Computed values

OH-terminated α-cristobalite SiO2(101) with 4.9 single Si-OH groups per nm², band of the O-H stretch of weakly hydrogen-bonded OH bonded to Hf (one mode per cell) at the reacting site after the step O-Hf(C5H5)(NMe2)(OH)* + H2O → O-Hf(C5H5)(OH)2* + HNMe2 (earlier: HfCp(NMe2)3 binds at O-H and loses NMe2 as HNMe2, then H2O replaces the grafted group's NMe2 with OH, releasing HNMe2), cell area 1.6 nm²
functional: r²SCAN+rVV10
remark: the product may have lower forms
⟨d⟩ of the stretching bonds: 0.968 Å
k∥ (Cartesian, interatomic, along the bond): 47.1 eV/Å²
H···O hydrogen bond distance: 2.26 Å